DFT results

| Formula | Space group | Method | Closest Au–Ga contact distance [Å] | Closest Sr–Au contact distance [Å] |
|---|---|---|---|---|
| SrAu5Ga2 | Immm | r2SCAN meta-GGA | 2.50 | 3.37 |